Cu2Al3 (space group Fmmm)
functional: r2SCAN meta-GGA
cell volume per atom: 13.8 A^3/atom

Te2SeO7, Bi_Te in a sheet, on 1 of 8 sublattice sites
functional: HSE06 hybrid DFT
energy of substitution: 0.77 eV

Y2VAsO8 (space group #119)
functional: r2SCAN meta-GGA
cell volume per atom: 13.3 A^3/atom

Co3Cu2Al8 (space group #65), (110) slab, 19.6-Å-thick slab
functional: r2SCAN meta-GGA
electronic density of states near the Fermi level (within about 0.2 eV): 0.356 states/eV per atom